Calculated properties

PBEsol run on Mn2PtNi9 (space group P-3m1) (remark: without LO-TO splitting) finished: highest optical phonon frequency at Γ = 292 cm^-1
HISS run on AlCuNi2 (space group Fmmm, no. 69) finished: volume per atom = 11.2 Å^3/atom
HISS+SOC run on GaIn2Cd3P3Se3 (space group Cm, no. 8) (remark: without LO-TO splitting) finished: highest optical phonon frequency at Γ = 363 cm^-1
PBEsol run on Sc3IrRh2Ga3 (space group P-62m) (remark: without LO-TO splitting) finished: highest optical phonon frequency at Γ = 267 cm^-1